First-principles data

## C4H5AgN2 [No. 14], holes
HSE06 + spin-orbit coupling results
peak τ-scaled power factor σS²/τ at 300 K: 11 ×10¹⁰ W/(m K² s)
peak τ-scaled power factor σS²/τ at 600 K: 15 ×10¹⁰ W/(m K² s)
peak τ-scaled power factor σS²/τ at 900 K: 15 ×10¹⁰ W/(m K² s)

## BaCaAl4O8 [Imm2]
r2SCAN results
V/N: 13 Å³ per atom

## hexagonal TaBaS<sub>3</sub> [P6<sub>3</sub>/mmc, #194]
r2SCAN + spin-orbit coupling results
remark: The undoped crystal's own electrons and holes change the coefficient by 10 μV/K or more up to 10²¹ per cm³ at 300 K, up to 10²¹ at 600 K and up to 10²¹ at 900 K, and the second set's often at heavier doping and lower temperature too. Those values, of which some even have their sign reversed, hang on the overlap, and on giving electrons and holes the same relaxation time. r2SCAN can close a real gap
undoped conductivity σ divided by scattering time τ at 300 K: 110 ×10¹⁸ per Ω m s
undoped conductivity σ divided by scattering time τ at 600 K: 110 ×10¹⁸ per Ω m s
undoped conductivity σ divided by scattering time τ at 900 K: 110 ×10¹⁸ per Ω m s

## tetragonal WCrBiO<sub>6</sub> [P4<sub>2</sub>nm, #102], at 600 kelvin
r2SCAN+U results
a-axis phonon thermal conductivity κ<sub>ph</sub>: 2.5 W/m-K
LTC along the b-axis: 2.5 W/m-K
lattice part of the thermal conductivity along c: 1.9 W/m-K